| Formula | Symmetry | System | Method | Result |
|---|---|---|---|---|
| Ag15In4Sn | #123 | 119Sn Mössbauer spectrum | DFT (r2SCAN) | Sn IS vs. CaSnO3 or SnO2 2.11 mm/s |
| BaSn2O3 | C2/c | 119Sn Mössbauer spectrum | DFT (r2SCAN) | Sn IS vs. CaSnO3 or SnO2 2.26 mm/s; nuclear quadrupole splitting of Sn 2.18 mm/s; Vzz(Sn) -25.5 ×10²¹ V/m²; electric field gradient asymmetry η at the tin nucleus 0.43 |